When Mg2SnGeO6 [#12] is calculated with GGA-PBEsol, the calculated smallest direct gap is 2.345 eV.